{"compound": "Cs₂ThBr₅I", "space_group": "I4mm, No. 107", "system": "neutral native iodine interstitial (Iᵢ), 36-atom simulation cell", "method": "HSE", "max. displacement of host atoms [Å]": 0.892}
{"compound": "NbBSe", "space_group": "R-3m", "system": "sheet, 2 layers", "method": "r2SCAN+D3(BJ)", "computed E_g [eV]": 0.0}
{"compound": "CsHgBiF₆", "space_group": "P312, No. 149", "method": "r2SCAN+rVV10", "computed largest spacing between adjacent energy levels near the Fermi level [eV]": 3.864, "computed occupied-unoccupied gap [eV]": 3.864}
{"compound": "Y5Sb3", "space_group": "P63/mcm", "system": "Lu substituting for Y (15-fold site), 1 in 20", "method": "GGA-PBEsol", "DOS within ~0.4 eV of E_F [states/eV per atom]": 0.768}